{"formula": "Ga2Al3P3As2", "sg": "Imm2", "xc": "PET-MAD-S 1.6 (machine-learned potential)", "Voigt–Reuss–Hill shear modulus [GPa]": 44.71, "E_Hill [GPa]": 111.4}
{"formula": "GeSi2C2Sn", "sg": "I-4m2", "case": "Bi substituting for Sn, 1 in 5", "xc": "DFT (PBE)", "DOS within ~0.4 eV of EF [states/eV per atom]": 0.177}